Calculated properties

BEEF-vdW predicts that a neutral calcium-on-gallium antisite defect in Ca₂Cu₃Ga (P6₃/mmc, hexagonal) (36 atoms per supercell) has an average DOS within approximately ±0.4 eV of the Fermi level of 0.503 states/eV per atom.
HSE06 hybrid DFT gives hafnium replacing niobium in NbS (P-3m1, trigonal) (1 of 18 replaced) an average DOS within approximately ±0.4 eV of the Fermi level of 0.482 states/eV per atom.
r2SCAN meta-GGA predicts that LaAgGa₂Al (I-4m2, tetragonal) has an average DOS within approximately ±0.4 eV of the Fermi level of 0.260 states/eV per atom.
HSE06 hybrid DFT predicts that MgLaPt₄Al₂ (R-3m, rhombohedral) has an average DOS within approximately ±0.4 eV of the Fermi level of 0.323 states/eV per atom.
r2SCAN meta-GGA gives a neutral Al-on-In antisite in Hf9In2Al (P4/mmm) (24-atom cell) an average DOS within approximately ±0.4 eV of the Fermi level of 0.799 states/eV per atom.
HSE06 hybrid DFT gives a neutral rhodium-on-zinc antisite defect in La₆RhZn₂ (P-62m, hexagonal) (27 atoms per supercell) an average DOS within approximately ±0.4 eV of the Fermi level of 0.975 states/eV per atom.
HSE06 hybrid DFT gives HfZr₃Al₂C₂ (P3m1, trigonal) an average DOS within approximately ±0.4 eV of the Fermi level of 0.257 states/eV per atom.
MS0 predicts that Ba3InGaSn2 (Imm2) has an average DOS within approximately ±0.4 eV of the Fermi level of 0.394 states/eV per atom.
r2SCAN meta-GGA predicts that CoAl6Si2 (P31m) has an average DOS within approximately ±0.4 eV of the Fermi level of 0.234 states/eV per atom.
r2SCAN meta-GGA gives AgCu2 (C2/m) an average DOS within approximately ±0.4 eV of the Fermi level of 0.293 states/eV per atom.
DFT (PBEsol) predicts that the neutral silver self-interstitial in Ba₂Pd₃AgSb₄ (P-4m2, tetragonal) (30 atoms per supercell) has an average DOS within approximately ±0.4 eV of the Fermi level of 0.404 states/eV per atom.
SOGGA predicts that W substituting for Nb (15-fold site) in Nb6Zn7 (R-3m) (1 in 24) has an average DOS within approximately ±0.4 eV of the Fermi level of 0.658 states/eV per atom.
HSEsol gives CrRh₃ (Pm-3m, cubic) an average DOS within approximately ±0.4 eV of the Fermi level of 0.719 states/eV per atom, a DOS spin polarization near E_F of 19.85 % and a largest atomic spin magnetic moment of 3.192 Bohr magnetons.
r2SCAN meta-GGA predicts that Mn3GaVSe8 (R3m) has an average DOS within approximately ±0.4 eV of the Fermi level of 0.393 states/eV per atom, a DOS spin polarization near E_F of 95.97 % and a largest atomic spin magnetic moment of 3.855 Bohr magnetons.
WC gives copper replacing nickel (site 3 of 4) in Fe₆PtPdNi₄ (P4mm, tetragonal) (25% Cu substitution) an average DOS within approximately ±0.4 eV of the Fermi level of 0.814 states/eV per atom, a DOS spin polarization near E_F of -43.28 %, a total magnetization of the cell of 18.52 Bohr magnetons and a largest atomic spin magnetic moment of 2.726 Bohr magnetons.
r2SCAN meta-GGA predicts that Sb substituting for Ge in TaGe2 (P3212) (1 in 18) has an average DOS within approximately ±0.4 eV of the Fermi level of 0.301 states/eV per atom.
r2SCAN meta-GGA predicts that Ni2GeS4 (Fd-3m) has an average DOS within approximately ±0.4 eV of the Fermi level of 0.699 states/eV per atom.
r2SCAN meta-GGA predicts that Ti₅Sn₂ (C2/m, monoclinic) has an average DOS within approximately ±0.4 eV of the Fermi level of 1.021 states/eV per atom.
BEEF-vdW predicts that niobium replacing vanadium in tetragonal VIr (1 of 16 replaced) has an average DOS within approximately ±0.4 eV of the Fermi level of 1.101 states/eV per atom.
r²SCAN+rVV10 predicts that Ca₃AuIn₃Ge₂ (P31m, trigonal) has an average DOS within approximately ±0.4 eV of the Fermi level of 0.193 states/eV per atom.
r2SCAN meta-GGA predicts that K₂Sc₂Bi₂Se (I4/mmm, tetragonal) has an average DOS within approximately ±0.4 eV of the Fermi level of 0.246 states/eV per atom.
r²SCAN+rVV10 gives sulfur replacing phosphorus in SrScP (P4/nmm, tetragonal) (1 of 8 replaced) an average DOS within approximately ±0.4 eV of the Fermi level of 0.753 states/eV per atom.
HSEsol gives Ti₂MoPt (P4/mmm, tetragonal) an average DOS within approximately ±0.4 eV of the Fermi level of 0.485 states/eV per atom.
DFT (PBEsol) gives lithium replacing magnesium in MgCu4Sn-type MgLaNi₄ (1 of 4 replaced) an average DOS within approximately ±0.4 eV of the Fermi level of 0.796 states/eV per atom.
DFT (PBEsol) predicts that phosphorus replacing selenium (4-fold site) in CuSe (Cmcm, orthorhombic) (1 of 18 replaced) has an average DOS within approximately ±0.4 eV of the Fermi level of 0.427 states/eV per atom.
HSE06 hybrid DFT predicts that Pt substituting for Pd in Sr2Pd (I4/mmm) (1 in 9) has an average DOS within approximately ±0.4 eV of the Fermi level of 0.517 states/eV per atom.
MS0 predicts that Ti₆PtAu (Pm-3, cubic) has an average DOS within approximately ±0.4 eV of the Fermi level of 1.097 states/eV per atom.
rev-vdW-DF2 gives rhenium replacing titanium in L21 TiCo₂Al (1 of 8 replaced) an average DOS within approximately ±0.4 eV of the Fermi level of 0.562 states/eV per atom, a DOS spin polarization near E_F of 42.42 %, a total magnetization of the cell of 11.14 Bohr magnetons and a largest atomic spin magnetic moment of 0.849 Bohr magnetons.
DFT (PBEsol) predicts that the neutral gallium self-interstitial in La₂Cu₄Zn₃Ga (P-4m2, tetragonal) (30 atoms per supercell) has an average DOS within approximately ±0.4 eV of the Fermi level of 0.565 states/eV per atom.
r²SCAN+D3(BJ) predicts that Cu₆InO₈ (Fm-3m, cubic) has an average DOS within approximately ±0.4 eV of the Fermi level of 0.433 states/eV per atom.
r2SCAN meta-GGA gives Se substituting for Po (next to 2 La and 4 Y) in LaY3Po4 (Pm-3m) (1 in 16) an average DOS within approximately ±0.4 eV of the Fermi level of 0.658 states/eV per atom.
DFT-LDA predicts that vanadium replacing titanium in NiAs-type TiSe (1 of 18 replaced) has an average DOS within approximately ±0.4 eV of the Fermi level of 0.748 states/eV per atom.